{"compound": "RbBaAuC4", "space_group": "R3m", "method": "DFT-r2SCAN", "theoretical density [g/cm^3]": 3.65, "decomposition energy (negative if stable) [meV per atom]": 416, "atomization energy per atom [eV/atom]": 5.09}
{"compound": "SrCrTeO6", "space_group": "C2", "system": "bands: r2scan, kelvin: 600", "method": "r2SCAN+DMFT on the frontier bands at 600 K", "instantaneous on-site magnetic moment along a single axis from dynamical mean-field theory applied to the frontier bands [μ_B]": 2}